First-principles data

[GGA-PBEsol] Li2Sc2Te3Se (R3m, no. 160) (remark: doubtful: the cell and its end members may not have kept one structure): excess enthalpy over a mechanical mixture of R3m LiScTe2 and R3m LiScSe2 = 8.465 meV/atom